Calculated properties

r²SCAN molecular dynamics run on fluorinated monoclinic HfO2(001), with 7.6 bridging F per nm², then modified (O replaced by 2 F: 0.9 per nm²), recoil ejection of HfF from the surface, kick along the outward normal to the group HfF as a whole, which has 3 Hf-O and 3 Hf-F bonds to the surface and whose Hf lies 1.70 Å below the highest atom, 1.06 nm² cell at 0 K, one trajectory after a recoil of 16.03 eV (remark: may be off, as the trajectory didn't conserve energy well) finished: angle of departure from the surface normal as the recoiling HfF4 comes clear = 28 degrees, lateral kinetic energy of HfF4 as it clears the surface = 0.66 eV, internal kinetic energy E_kin,int of HfF4 on clearing the surface = 0.38 eV, Ek(slab) when the HfF4 gets clear of the surface = 2.24 eV, displacement of the most displaced slab atom as the departing HfF4 clears the surface = 4.94 Å